When the O6Pa2Pr (01-13) surface in P-3m1 is calculated with r²SCAN, the E_vac − E_F is 2.79 eV.
When the (0001) surface of Cs3Sc8Hf4O8N8 in R32 is calculated with r2SCAN+rVV10, the E_vac − E_F is 2.27 eV.
We ran r²SCAN on the InNd2Ni2 (001) surface in Immm (spin-unpolarized) and found that its E_vac − E_F is 2.24 eV.
When the (0001) surface of Cr2V4N7 in P-6m2 is calculated with r²SCAN, the E_vac − E_F is 7.12 eV.
We ran r²SCAN on the SbSn4Te2 (0001) surface in R-3m and found that its E_vac − E_F is 5.22 eV.
We ran r²SCAN on the Al2Ir (110) surface in I4/mmm and found that its E_vac − E_F is 4.56 eV.
When the As8Ni9 (310) surface in Fm-3m (spin-unpolarized) is calculated with r2SCAN+rVV10, the E_vac − E_F is 4.75 eV.
We ran r²SCAN on the Ga6KPt (102) surface in P4/nmm and found that its E_vac − E_F is 3.41 eV.
When the IMo3Te3 (2-1-13) surface in R-3 is calculated with r²SCAN, the E_vac − E_F is 4.85 eV.
When the Lu4Pd3 (112) surface in I4/mmm is calculated with r2SCAN+rVV10, the E_vac − E_F is 3.31 eV.
We ran r²SCAN on the (01-11) surface of Ru2PtSn6 in P-3m1 and found that its E_vac − E_F is 4.44 eV.
We ran r²SCAN on the CsO8Pd2Rh2 (10-1) surface in C2/m and found that its E_vac − E_F is 4.04 eV.
We ran r²SCAN on the V2W (113) surface in Cmme and found that its E_vac − E_F is 4.84 eV.
When the (001) surface of LaIr2Ge2 in I4/mmm is calculated with r²SCAN, the E_vac − E_F is 2.13 eV.
We ran r2SCAN+D4 on the Hf3SSb (001) surface in P4/nmm and found that its E_vac − E_F is 4.81 eV.
We ran r²SCAN on the IrY2 (331) surface in Fm-3m and found that its E_vac − E_F is 2.87 eV.